Simulation summary

compound & case & theory & remark & smallest-magnitude principal value of the ⁶⁹Ga hyperfine tensor [MHz] & ⁶⁹Ga principal hyperfine coupling constant (second largest in magnitude) [MHz] & largest-magnitude principal value of the ⁶⁹Ga hyperfine tensor [MHz] \\
\hline
GaN & O replacing N neighboring Mn replacing Ga, charge +1, spin 2, about Cs symmetry, nucleus: Ga with 4 N at 1.94 to 1.98 Å, 3.24 Å from the atom with the most spin & HSE06 & the isotropic part lacks core polarization & 14.3 & 14.4 & 17.0 \\
beta-Ga$_{2}$O$_{3}$ & vanadium replacing Ga, charge +1, spin 1/2, on the Ga site with 6 O at a mean 2.00 Å, about Cs symmetry, nucleus: Ga with 6 O at 1.92 to 2.15 Å, 3.15 Å from the atom with the most spin, mean of 2 alike & HSE06 & the isotropic part lacks core polarization & 4.79 & 4.80 & 6.56 \\